| Crystal | Space group | System | Functional | Remark | Result |
|---|---|---|---|---|---|
| AlSb | F-43m | Au on Al's site | DD-RSH-CAM | a further charge may be stable | highest thermodynamically stable charge state 0.00 e; lowest stable defect charge state -2 e |
| gaseous CH2tBu | - | name: neopentyl radical | G0W0@ωB97X-D3(BJ)//ωB97X-D3(BJ) | not checked against measurements | binding energy of occupied level 7 counted down from the HOMO, degenerate levels counted once 15.1 eV; binding energy of occupied level 8 counted down from the HOMO, degenerate levels counted once 15.6 eV; binding energy of occupied level 9 counted down from the HOMO, degenerate levels counted once 18.0 eV; binding energy of occupied level 10 counted down from the HOMO, degenerate levels counted once 21.2 eV; binding energy of occupied level 11 counted down from the HOMO, degenerate levels counted once 22.3 eV; binding energy of occupied level 12 counted down from the HOMO, degenerate levels counted once 25.9 eV |
| diamond-cubic Ge | Fd-3m | vacancy of Ge next to interstitial F, at the measured lattice, charge -1, spin 1, about Cs symmetry, nucleus: Ge with 4 Ge at 2.45 to 2.53 Å, 4.39 Å from the atom with the most spin, mean of 2 alike | PBEsol on HSE06 geometries | the ground state is unsure; probably depends on the cell's size; not a gapped ground state in this method; the isotropic part lacks core polarization | isotropic ⁷³Ge hyperfine constant -13.3 MHz; ⁷³Ge axial hyperfine parameter b (defined by A∥ = a + 2b) -1.01 MHz |
| MoSi2 | I4/mmm | interstitial B | RPBE | not checked against measurements; may not be converged with the cell's size | formation energy relative to the most stable B site in the extreme Si-rich limit, where a native defect has zero formation energy 0.55 eV |
| non-crystalline In–Ga–Zn oxide with [In]:[Ga]:[Zn] = 1:4:1 | - | Zn atom (neighbours O at 1.92, 1.92, 1.97 and 1.99 Å; nearest metal Ga at 3.10 Å; 3.15 Å from the defect) at interstitial H (charge +1; as a hydroxyl; nearest metals Ga at 2.3 Å, In at 2.8 Å, Ga at 3.0 Å, Zn at 3.1 Å and Ga at 3.2 Å) | r2SCAN | not checked against measurements; a learned potential made the glass; includes a lasting rearrangement of the glass; without the cell's charged background, about 0.2 eV higher per unit of positive charge; with the core hole its sign may differ | Zn 1s binding energy shift without final-state effects, relative to the Zn average in the defect-free film -0.27 eV; initial-state Zn 1s core-level binding energy shift relative to the same atom in the defect-free structure 0.27 eV |
| O3 adsorbed on the bare (110) facet of Cu | - | coverage 0.93 per nm², intact | r²SCAN+rVV10 | at best metastable, as a reacted form is lower in r2SCAN+rVV10 | energy cost of deforming the surface to its adsorbed geometry 0.17 eV; adsorbate distortion energy 1.23 eV; interaction energy between the distorted adsorbate and distorted surface -5.19 eV; nonlocal dispersion contribution to the adsorption energy -0.22 eV; change in zero-point energy upon adsorption 0.01 eV; highest harmonic vibrational frequency of the adsorbate 798 cm⁻¹ |
| cubic Rh (rhodium) | Fm-3m | niobium atoms randomly occupying rhodium lattice sites, 12.0 per 100 lattice sites | PBEsol | - | d_min(Nb–Nb) 2.73 Å; smallest separation between any niobium atom and its nearest rhodium neighbour 2.56 Å; d_min(Rh–Rh) 2.61 Å |
| zircon-type hafnium silicate | - | Ti-on-Hf substitution adjacent to an O monovacancy, charge -1, spin 1/2, about Cs symmetry, nucleus: O with 1 Si at 1.62 Å, 1 Hf at 2.09 Å and 1 Ti at 2.24 Å, 2.24 Å from the atom with the most spin, mean of 2 alike | r²SCAN on HSE06 geometries | in a test radical the isotropic part was over 25% off the all-electron value | ¹⁷O A_iso 1.61 MHz; anisotropic ¹⁷O hyperfine coupling constant b (A∥ = a + 2b) -0.89 MHz |
| single Fe adatom on α-cristobalite SiO2(101) with 4.9 single silanols per nm² | - | unreacted with the surface | r²SCAN+rVV10 | this method missed its lab check | adsorption energy relative to the isolated gas-phase atom (positive = exothermic) 0.81 eV |
| the reaction TaI5* → TaI4* + I* on Si-terminated TaSi2(10-12) precovered with 6.5 I per nm² | - | 1.53 nm² cell | harmonic transition-state theory on RPBE//rev-vdW-DF2 | the surface itself rearranges; an adsorbed state may be short-lived; it may split as it lands; the search may have missed a lower arrangement of the layer; the barrier may be too low, as DFT didn't follow the whole path; may be too fast, as any rise to the separated fragments isn't counted; the reactant is unbound in this method, so this means little | log10(kf/s⁻¹) at 200 °C 1.7; log10(kf/s⁻¹) at 300 °C 3.7; log10(kf/s⁻¹) at 400 °C 5.1 |
| monoclinic ZrO2 | P21/c | Mg on Zr's site next to Mg on Zr's site, in its lowest form at each charge | HSE06 | not checked against measurements | algebraically smallest eigenvalue of Pij, the elastic dipole tensor, in the -2 charge state with EF at the valence-band edge (positive if the crystal expands) -8.8 eV; elastic dipole P_mid (intermediate eigenvalue, positive for outward expansion of the crystal), charge -2, EF = VBM -5.5 eV; P1 in the -2 charge state for EF = Ev (elastic dipole principal values ordered P1 ≥ P2 ≥ P3, positive for dilatation of the crystal) 6.2 eV |
| near-interface V_O–F complex for Hf0.5Zr0.5O2/SiO2 on Si(001) | - | 0.1 Å into the amorphous SiO2 from interface 2, the first interface of SiO2 with Hf0.5Zr0.5O2 | HSE06 | one site in one model; not checked against measurements | binding energy Eb referenced to an isolated F atom, positive for a bound state, with the defect charge unchanged at +1 6.91 eV; F binding energy with respect to the isolated atom, Fermi energy at the valence-band edge of Si (positive if binding is favourable) 5.92 eV; Eb vs. free F atom (EF at Si midgap, positive if bound) 6.48 eV; binding energy Eb with respect to a free F atom (EF at the Si CBM, Eb > 0 if bound) 6.80 eV |
| zinc-blende aluminum arsenide | - | As monovacancy, net spin 0 μB at charge +3 and 1 μB at charge +2 | r2SCAN | one charge is never the lowest (negative U); other motions may carry the capture; such barriers missed their lab check, and real ones can be far lower | Eb (Marcus), electron capture, q = +3 0.69 eV |
| diamond (carbon) | - | substitutional Cl dopant, net spin 2 μB at charge -1 and 1 μB at charge -2 | HISS | such barriers missed their lab check, and real ones can be far lower | ΔEb for electron capture, q = -1 (classical, from potential energy curves along the configuration coordinate) 0.00 eV; Eb (Marcus), electron capture, q = -1 0.00 eV |
| cluster of 2 Bi atoms on a single layer of 1T-SnS2 | - | lowest form found, unreacted with the surface | rev-vdW-DF2 | the same calculation in r2SCAN+rVV10 missed its lab check; the intact adatom is only metastable | −E_form per atom of the adsorbed cluster, relative to isolated adatoms (positive = stable) 0.48 eV; E_(N−1) + E1 − EN (adsorbed clusters and isolated adatom) 0.96 eV |
| a-InGaZnO4 at a low density of 5.53 g/cm³ | - | metal with a share of the trapped electrons at an O vacancy holding one H (charge -1; with two electrons trapped on metals) | HSE06 on r²SCAN geometries | such values missed their lab check; a learned potential made the glass; some sites may ionize in a larger cell; some sites aren't minima in HSE06; some sites include a lasting rearrangement of the glass; most sites are probably less stable than at charge +1 | average magnitude of C_Q(⁶⁷Zn) over 12 such Zn sites 33.3 MHz; 12-site minimum of the magnitude of C_Q = eQV_zz/h for Zn-67 where the atom in question is Zn 18.3 MHz; maximum absolute nuclear quadrupole coupling constant C_Q of zinc-67 among 12 sites where that atom is zinc 51.2 MHz; site-to-site variation in the absolute ⁶⁷Zn quadrupole coupling constant C_Q (1σ, 12 zinc sites) 10.3 MHz |
| elementary step SiH3CH3* → SiH2CH3* + H* on δ-phase Ni2Si(100) in the b < a < c axis setting (Ni termination) with Si pre-adsorbed at 13.4 per nm² | - | 1.05 nm² cell | optB88-vdW//rev-vdW-DF2 | not checked against measurements; the surface itself rearranges | reaction energy with each species adsorbed separately -1.17 eV |
| F-terminated Si(100)-(2×1) (one F per dimer atom) | - | one impact of a neutral 5 eV F atom, incident along the normal, aimed at a point 0.1 Å from the highest Si atom, on a line that passes 0.59 Å from F 1.5 Å above the top and 0.10 Å from Si at the top, slab at 0 K, depths below the host's highest atom, negative above it | r²SCAN molecular dynamics | one trajectory, not a mean | nearest-neighbor distance dNN of the projectile at 80.2 fs 1.51 Å; nearest-neighbor distance dNN of the projectile at 101.6 fs 1.99 Å; nearest-neighbor distance dNN of the projectile at 169.9 fs 1.94 Å; nearest-neighbor distance dNN of the projectile at 264 fs 1.77 Å; nearest-neighbor distance dNN of the projectile at 276.6 fs 1.40 Å; nearest-neighbor distance dNN of the projectile at 349.1 fs 1.58 Å |
| dissociation of adsorbed HCOOH to adsorbed COOH and H on Ru(0001) with 2.5 preadsorbed acetylacetonate ligands per nm² | - | 1.59 nm² cell, acac: acetylacetonate | rev-vdW-DF2 | this method missed its lab check on clean surfaces' barriers; the saddle is mainly another motion than the bond's breaking | activation barrier relative to the adsorbed reactant 0.24 eV; Ea,rev (from separately adsorbed products) 1.01 eV |
| cubic Zn4SeS3 | P-43m | Fe-on-Zn substitution, an ordered alloy | DD-RSH-CAM | this method missed its lab check | highest thermodynamically stable charge state 1 e; lowest stable defect charge state 0.00 e |
| Al(Me-AMD)(C2H5)2 adsorbed on Al/Ru-terminated RuAl(110) | - | Me-amd: N,N'-dimethylacetamidinate | rev-vdW-DF2 | - | change in zero-point energy upon adsorption 0.01 eV; net atoms-in-molecules (AIM) charge of the adsorbate -0.05 e; adsorption-induced work function change at a coverage of one adsorbate per 1.77 nm² -1.04 eV; highest harmonic wavenumber of the adsorbate 3070 cm⁻¹ |
| amorphous In-Zn oxide (In:Zn = 5:1) | - | metal atom (of those within 4 Å) whose 1s level changes most at an O vacancy (charge +2) | LAK ΔSCF on r²SCAN geometries | not checked against measurements; a learned potential made the glass; without the cell's charged background, about 0.2 eV higher per unit of positive charge; some sites include a lasting rearrangement of the glass | Zn 2p BE shift vs. the defect-free film's Zn mean (average of 6 Zn sites) 0.68 eV; minimum Zn 2p core-level binding-energy shift over 6 Zn sites (relative to the Zn mean in the defect-free film) 0.42 eV; Zn 2p binding energy minus its mean over Zn atoms in the defect-free film, highest of 6 sites where the atom in question is Zn 0.97 eV |
| sinoite (disilicon dinitride oxide) | - | Si monovacancy, in its lowest form at each charge | r2SCAN | a doubtful state; not checked against measurements | donor level (1+/0) above Ev 0.61 eV; pressure coefficient of the (+1/0) transition level relative to the valence band maximum 7 meV/GPa; pressure coefficient of EC − ε(+1/0) 60 meV/GPa |
| Ca:HfO2 in the antipolar Pbca phase, 6.25 cation% Ca, with compensating V_O on 3.12% of O sites | - | clamped to the polar phase's (001) plane at +2% biaxial strain, in its own lowest orientation, one quasi-random Hf30Ca2O62 cell | r²SCAN+rVV10 | - | volume per cation 33.75 Å3; in-plane film stress, averaged over the two in-plane directions (tensile > 0) 5.6 GPa |
| initially bare MgO(100), after replacing 5.7 O per nm² by 2 Cl each | - | removal of one surface atom as MgCl2(g), 1.41 nm² cell | HSE06//r²SCAN+rVV10 | not checked against measurements; a rebuilt layer, which a real surface needn't reach; an upper bound | ΔE_removal at the most favorable site found, with any ligands drawn from the surface 2.73 eV |
| hexagonal boron nitride | - | Al-on-B substitution adjacent to antisite N on the B sublattice, at the measured lattice, charge 0 | r2SCAN | such values missed their lab check, which had only other elements | B 1s ΔBE (initial state, defective minus perfect crystal, 2-atom average at 2.2 Å from the defect center) -0.15 eV; B 1s ΔBE (initial state, defective minus perfect crystal, 2-atom average at 3.3 Å from the defect center) 0.06 eV; B 1s ΔBE (initial state, defective minus perfect crystal, 2-atom average at 3.4 Å from the defect center) -0.34 eV; defect-induced change in the 1s binding energy of one boron atom 3.6 Å from the center of the defect (initial-state model, relative to the perfect crystal) 0.76 eV; defect-induced change in the 1s binding energy of one boron atom 3.7 Å from the center of the defect (initial-state model, relative to the perfect crystal) -0.06 eV; defect-induced change in the 1s binding energy of one boron atom 3.8 Å from the center of the defect (initial-state model, relative to the perfect crystal) -0.31 eV |
| a-Ga2O3 | - | O atom (bonded to 3 Ga; 3.43 Å from the defect) (the higher in coupling of 2 such) at interstitial H (charge -1; as H on metal; nearest metals Ga at 1.7 Å, Ga at 1.8 Å, Ga at 2.6 Å, Ga at 2.9 Å and Ga at 3.2 Å) | r2SCAN | such values missed their lab check; a learned potential made the glass; usually not the lowest form at this charge | C_Q (e²qQ/h) of ¹⁷O 4.96 MHz; EFG tensor asymmetry 0.51 |
| tetragonal TaAl3 (tantalum trialuminide) | I4/mmm | D022 structure, under a constant hydrostatic pressure of 8 GPa, in tension along [100], other stresses relaxed, stress and strain counted from the hydrostatic state | PBEsol | past the first instability in r2SCAN | tensile stress (true) at 13.8% extension 23.7 GPa; tensile stress (true) at 14.4% extension 23.4 GPa; tensile stress (true) at 15% extension 22.1 GPa |
| thermal atomic layer deposition of iridium on the Ir(111) surface from IrCp(C2H4)2 followed by N2H4 | - | doses: 10 Pa for 2 s then 100 Pa for 10 s, with 5 s purges | a mean-field microkinetic model on r²SCAN+rVV10//rev-vdW-DF2 (worse than guessing on published processes) | this model missed its lab check; the model has no sink for the precursor's carbon, so any that stays limits growth; no growth of Ir, with solid C favoured; that may be false, as this functional puts deposition too far uphill | net Ir atom uptake per ALD cycle at 200 °C 0.00 atoms/nm² |
| second transition state in the aqueous cleavage of the Si-O bond of Si(OH)2-O in the ring Si(OH)2O(SiH2O)3 (a cluster model of SiO2) by H2PO4⁻ | - | 3 further explicit waters, etchant at 1 mol/L, associative path; at this point: H transfer | ωB97M-V/SMD//B3LYP-D4 | - | Si–O(leaving group) Wiberg bond index 0.41; intrinsic atomic orbital (IAO) charge on the Si center 1.85 e; leaving-oxygen IAO charge -0.91 e |
| CdTe | F-43m | in uniaxial strain normal to (111), lateral lattice held | r2SCAN | - | normal stress σ along the in-plane [1-10] direction at the highest point of the stress-strain curve (σ > 0 in tension) 1.85 GPa; in-plane normal stress component orthogonal to [1-10] at the stress maximum (positive if tensile) 1.85 GPa; min. Cd-Te distance at max. stress (neighbors defined at zero strain) 2.9 Å; maximum Cd–Te bond length at peak stress (bonds as defined in the unstrained crystal) 3.19 Å |
| wurtzite ZnO | P63mc | Au on Zn's site, charge +1, Au relaxed off the site | r²SCAN + T-matrix | not checked against measurements; the defect's scattering is probably a little low; a charged defect's resonance can depend on the cell's size; sensitive to a small gap between the defect's levels | lowest resonant phonon-scattering frequency, sharp or broad, from the scattering phase shifts 1.9 THz |